r2SCAN+rVV10 run on β-Si3N4(0001) with 6.0 OH and 6.0 NH per nm², reaction O-H* + Ru(C6H6)(chd) → O-Ru(chd)(C6H6·H)* (Ru(C6H6)(chd) = (benzene)(1,3-cyclohexadiene)ruthenium), 1.50 nm² cell (remark: the slab has a lower form) finished: d_H-C (new bond, product state) = 1.08 Å, d_Ru-O (new bond, product state) = 2.32 Å